First-principles data

When Cs5NbS4F2 (space group Amm2) is calculated with r²SCAN+rVV10 shifted to the HSE06 gap, the onset of direct absorption at 1 per μm is 3.77 eV, the calculated onset above band gap is 0.02 eV, the onset of direct absorption at 10 per μm is 3.83 eV, the direct absorption at 589 nm is 0.00 per μm and the efficiency of an ideal solar cell 0.5 μm thick by direct absorption is 0.4 %.

We ran r²SCAN shifted to the HSE06 gap on Na2HF (space group R-3m) and found that its onset of direct absorption at 1 per μm is 6.23 eV, its calculated onset above band gap is 1.45 eV, its onset of direct absorption at 10 per μm is 6.27 eV, its direct absorption at 589 nm is 0.00 per μm and its efficiency of an ideal solar cell 0.5 μm thick by direct absorption is 0.0 %.

When KCu2InCl8 (space group P-1) is calculated with r²SCAN+rVV10 shifted to the HSE06 gap, the onset of direct absorption at 1 per μm is 3.04 eV, the calculated onset above band gap is 0.14 eV, the onset of direct absorption at 10 per μm is 3.18 eV, the direct absorption at 589 nm is 0.00 per μm and the efficiency of an ideal solar cell 0.5 μm thick by direct absorption is 4.4 %.

When KUNbO6 (potassium uranium niobium oxide) (space group Pnma) is calculated with r²SCAN shifted to the HSE06 gap, the onset of direct absorption at 1 per μm is 4.05 eV, the calculated onset above band gap is 0.13 eV, the onset of direct absorption at 10 per μm is 4.40 eV, the direct absorption at 589 nm is 0.00 per μm and the efficiency of an ideal solar cell 0.5 μm thick by direct absorption is 0.0 %.

When Ga2O3 (space group R3m) is calculated with r²SCAN shifted to the HSE06 gap, the onset of direct absorption at 1 per μm is 3.84 eV, the calculated onset above band gap is 0.06 eV, the onset of direct absorption at 10 per μm is 4.94 eV, the direct absorption at 589 nm is 0.00 per μm and the efficiency of an ideal solar cell 0.5 μm thick by direct absorption is 0.2 %.

We ran r²SCAN shifted to the HSE06 gap on Mg4(CN2)N2 (space group Pnma) and found that its onset of direct absorption at 1 per μm is 3.38 eV, its calculated onset above band gap is 0.16 eV, its onset of direct absorption at 10 per μm is 4.61 eV, its direct absorption at 589 nm is 0.00 per μm and its efficiency of an ideal solar cell 0.5 μm thick by direct absorption is 1.8 %.

We ran r²SCAN+rVV10 shifted to the HSE06 gap on K3Li3MgBr8 (potassium lithium magnesium bromide) (space group R-3m) and found that its onset of direct absorption at 1 per μm is 5.49 eV, its calculated onset above band gap is 0.03 eV, its onset of direct absorption at 10 per μm is 6.47 eV, its direct absorption at 589 nm is 0.00 per μm and its efficiency of an ideal solar cell 0.5 μm thick by direct absorption is 0.0 %.

When Be2(BO3)F (space group R-3c) is calculated with r²SCAN shifted to the HSE06 gap, the onset of direct absorption at 1 per μm is 9.04 eV, the calculated onset above band gap is 0.88 eV, the onset of direct absorption at 10 per μm is 10.11 eV, the direct absorption at 589 nm is 0.00 per μm and the efficiency of an ideal solar cell 0.5 μm thick by direct absorption is 0.0 %.